First-principles data

Si(001)-2×1 with all other surface sites capped by H, band of the umbrella of GeH3 bonded to Si (2 modes per cell) at the reacting site after the step Ge2H6(g) → GeH3* + GeH3* (at the two atoms of one dimer (bare Si and bare Si)), computational cell 2.4 nm² in area | GGA-PBEsol (remark: not checked against measurements; the product may have lower forms) | infrared intensity (per cell, field normal to the surface): 130 km/mol
α-cristobalite SiO2(101) with 4.9 Si-CH3 per nm², band of the umbrella of CH3 bonded to Si (mixed with the Si-C stretch of CH3 bonded to Si; 8 modes per cell), 1.6 nm² cell | rev-vdW-DF2 (remark: not checked against measurements) | infrared intensity (per cell, field normal to the surface): 140 km/mol
NH2/NH-terminated β-Si3N4(0001) (6.0 NH2 nm⁻², 6.0 NH nm⁻²), band of the bend of NH bonded to two Si (the 2nd highest in wavenumber of 4 such; one mode per cell) at the reacting site after the step N-H* + Si(nPr)Cl3 → N-Si(nPr)Cl2* + HCl, computational cell 1.5 nm² in area | r2SCAN+rVV10 (remark: not checked against measurements; the product may have lower forms) | infrared intensity (per cell, field normal to the surface): 0.7 km/mol
otherwise hydrogen-terminated Ge(110) surface, band of the bend of GeH bonded to three Ge (2 modes per cell) at the reacting site before the step SiH2Cl2(g) → SiHCl2* + H* (at two bonded surface atoms (bare Ge and bare Ge)), computational cell 1.4 nm² in area | rev-vdW-DF2 (remark: not checked against measurements) | infrared intensity (per cell, field normal to the surface): 1.7 km/mol